{"compound": "ZrW2O8", "space_group": "P-31c", "method": "r2SCAN", "formation energy per atom [eV atom⁻¹]": -2.65}
{"compound": "Ti6Ni16Si7", "space_group": "Fm-3m", "method": "r2SCAN", "formation energy per atom [eV atom⁻¹]": -0.72}